Calculated properties

## orthorhombic AgSe₂NbO₇ (No. 63), Ga-for-Se substitution, 1 in 8
r2SCAN+D3(BJ) results
unit-cell parameter a: 10.87 Å
length of lattice vector b: 7.455 Å
unit-cell edge length c: 7.298 Å
doped-site bond distance d_avg, averaged over the 3 nearest neighbours: 1.860 Å
relative change in volume per atom: -2.930 %

## monoclinic CdHgZnSe₃ (No. 8), (010)-oriented surface, 4.2 Å film
optB86b-vdW results
ionisation energy: 5.72 eV

## Hf3Si2 (P4/mbm), In substituting for Si, 1 in 12
DFT-PBEsol results
density of states N(E) averaged over approximately EF ± 0.4 eV: 0.656 states/eV per atom

## monoclinic Sr₂CaI₆ (No. 12)
revTPSS results
theoretical band-gap energy: 3.88 eV

## tetragonal LaIrSiP (No. 129), neutral Si-on-Ir antisite defect, 32-atom cell
rSCAN results
density of states N(E) averaged over approximately EF ± 0.4 eV: 0.327 states/eV per atom

## Pt3TeS5, neutral Pt vacancy (next to 5 S and 1 Te) in a sheet, 27-atom cell, from the pure elements
SG4 results
remark: doubtful: it includes the strain energy of another functional's geometry
defect formation enthalpy ΔHf: 2.17 eV

## rhombohedral cesium hexafluoroiodate(V) (CsIF₆) (No. 148), (112̄0)-oriented surface, 8.1 Å film
r2SCAN+SOC results
remark: doubtful: it includes the strain energy of another functional's geometry
surface formation energy: 0.00 J m⁻²

## cubic PtSbTe (No. 198), Bi-for-Pt substitution, 1 in 8
DFT-HSE06 results
density of states N(E) averaged over approximately EF ± 0.4 eV: 0.365 states/eV per atom

## Pb6S2SeTe3 (C2/m), neutral Pb-on-S antisite, 36-atom cell
DFT-HSE06 results
theoretical occupied-unoccupied gap: 0.000 eV

## tetragonal TaVW₄ (No. 123), neutral Ta-on-vanadium antisite defect, 24-atom cell, from the pure elements
LAK results
remark: doubtful: it includes the strain energy of another functional's geometry
defect formation enthalpy ΔHf: 0.31 eV

## monoclinic YHSe₂ (No. 11), 2D form, 1 layer
HSE06+D3 results
geometric thickness (center to center of the outermost atoms): 6.702 Å
unit-cell parameter a: 4.152 Å
length of lattice vector b: 5.605 Å

## rhombohedral La₈AsSe₄S₃ (No. 166), Y-for-La substitution (next to 3 S and 3 Se), 1 in 16
DFT-PBEsol results
substitution energy E_sub: 0.41 eV

## Ba3MnGe2O8 (P-3m1), neutral Ba vacancy (23-fold site), 28-atom cell, from the pure elements
DFT-r2SCAN results
remark: doubtful: the cell's symmetry or starting geometry may have kept it from a lower structure
defect formation enthalpy ΔHf: 7.46 eV

## orthorhombic KNaPdS₂ (No. 36), neutral K interstitial, 50-atom cell, from the pure elements
DFT-r2SCAN results
defect formation enthalpy ΔHf: 0.67 eV

## trigonal GaGeSb (No. 164), neutral Sb vacancy, 24-atom cell
HSE12 results
density of states N(E) averaged over approximately EF ± 0.4 eV: 0.107 states/eV per atom

## trigonal PtTiNb₂S₈ (No. 156)
r2SCAN+D3(BJ) results
unit-cell parameter a: 3.425 Å
unit-cell edge length c: 22.78 Å

## trigonal SrMnTeO₆ (No. 149), (112̄0)-oriented surface, 7.6 Å film
DFT-HSE06 results
ionisation energy: 7.43 eV

## Zr3Au2Zn4 (C2/m), (001) surface, 7.0 Å film
PET-OMat-S (machine-learned potential) results
surface formation energy: 1.25 J m⁻²

## monoclinic Y₄NiPd₂PtAs₄ (No. 6)
PBEsol+DMFT results
max. long-lived d moment (PM state): 0.027 μ_B
maximum short-time (τ = 0) d-shell moment: 0.961 μ_B
effective mass enhancement: 1.029

## tetragonal Fe₂IrCo₂NiGa₂ (No. 115), neutral Ir vacancy, 32-atom cell
vdW-DF-C09 results
density of states N(E) averaged over approximately EF ± 0.4 eV: 0.733 states/eV per atom
degree of spin polarisation around EF: -35.96 %
total magnetic moment per cell: 32.36 μ_B
largest local magnetic moment (spin contribution): 2.688 μ_B

## hexagonal iron carbide (Fe₃C) (No. 182), neutral C vacancy, 24-atom cell
DFT-r2SCAN results
mean outward relaxation of the nearest neighbours around the defect: -0.075 Å
largest host-atom relaxation distance: 0.079 Å

## tetragonal GdCr₂Si₂ (No. 139), (100)-oriented surface, 3.8 Å film
DFT-r2SCAN results
remark: doubtful
degree of spin polarisation around EF: 78.92 %

## triclinic barium bismuthate (BaBiO₃) (No. 2), Ge-for-Bi substitution (site 2 of 2), 1 in 6
DFT-HSE06 results
density of states N(E) averaged over approximately EF ± 0.4 eV: 0.056 states/eV per atom

## tetragonal Fe₄PtNi₃ (No. 123), neutral Ni vacancy (site 2 of 3), 32-atom cell
DFT-r2SCAN results
density of states N(E) averaged over approximately EF ± 0.4 eV: 0.624 states/eV per atom
degree of spin polarisation around EF: -55.80 %
total magnetic moment per cell: 56.62 μ_B
largest local magnetic moment (spin contribution): 3.091 μ_B

## orthorhombic Lu₄CS₃ (No. 65)
DFT-r2SCAN results
density of states N(E) averaged over approximately EF ± 0.4 eV: 0.244 states/eV per atom

## GaAl5As5Sb (P3m1), neutral As vacancy (site 2 of 5), 48-atom cell, from the pure elements
DFT-PBEsol results
remark: doubtful
defect formation enthalpy ΔHf: 2.70 eV

## orthorhombic Lu₂Pt (No. 62)
HSEsol results
theoretical band-gap energy: 0.00 eV

## thortveitite-type calcium pyroarsenate, Sn-for-As substitution, 1 in 6
DD-RSH-CAM results
remark: doubtful
theoretical largest eigenvalue gap in the neighborhood of the Fermi level: 5.801 eV

## rhombohedral In₃Ga₂P₂Sb₃ (No. 160), (112̄0)-oriented surface, 6.5 Å film
DFT-r2SCAN results
CBM depth below vacuum: 4.51 eV

## rhombohedral Ru₂Ni₂Cu₃ (No. 160), Ag-for-Ru substitution (next to 6 Cu and 6 Ru), 12.5% Ag
DFT-PBEsol results
density of states N(E) averaged over approximately EF ± 0.4 eV: 0.973 states/eV per atom

## LuIr3B2 (P6/mmm), Sc substituting for Lu, 1 in 6
DFT-r2SCAN results
substitution energy E_sub: 0.29 eV

## rhombohedral ScHf₂Rh₄Zn (No. 166), Cd-for-Zn substitution, 1 in 4
DFT-r2SCAN results
unit-cell parameter a: 4.503 Å
unit-cell edge length c: 22.10 Å
doped-site bond distance d_avg, averaged over the 14 nearest neighbours: 2.956 Å
relative change in volume per atom: 0.985 %